| Compound | Space group | Method | Remark | Mixing enthalpy with respect to Fm-3m PdTl2Cl6 and Fm-3m PdTl2Br6 [meV atom⁻¹] |
|---|---|---|---|---|
| PdTl2Br5Cl | I4mm | HSE12 | doubtful: it includes the strain energy of another functional's geometry | 1.332 |